DFT (PBEsol) predicts that YbZnSn [P63mc] (remark: doubtful) has an electronic density of states near the Fermi level (within about 0.2 eV) of 2.060 states/eV per atom. HSE06 hybrid DFT predicts that tetragonal ScZrP₂ (110) [P4/mmm, #123] (5.2-Å-thick slab) has an electronic density of states near the Fermi level (within about 0.2 eV) of 0.275 states/eV per atom.